First-principles data

CoSi [P213], slip by [010] on (001), between atomic planes 1.28 Å apart by r2SCAN (remark: not checked against measurements) => greatest restoring stress (relaxed only along the normal) 25.19 GPa
TiAl intermetallic [#123], 1/2[1-10](111) slip, under 2% tensile biaxial strain in the plane by r2SCAN (remark: not checked against measurements) => greatest restoring stress (relaxed only along the normal) 11.82 GPa
NiGa intermetallic [#221], 1/2[11-1](112) slip by r2SCAN (remark: not checked against measurements) => greatest restoring stress (relaxed only along the normal) 6.53 GPa, fault energy after the whole slip (relaxed only along the normal) 725 mJ/m²
IrAl intermetallic [#221], 1/2[1-11](110) slip, under 3% compressive strain along the plane's normal, counting the work against that constant stress by r2SCAN (remark: not checked against measurements) => greatest restoring stress (relaxed only along the normal) 15.95 GPa, fault energy after the whole slip (relaxed only along the normal) 1886 mJ/m²
RhAl [Pm-3m], slip by 1/2[1-11] on (110) by r2SCAN (remark: not checked against measurements) => greatest restoring stress (relaxed only along the normal) 12.98 GPa, fault energy after the whole slip (relaxed only along the normal) 1314 mJ/m²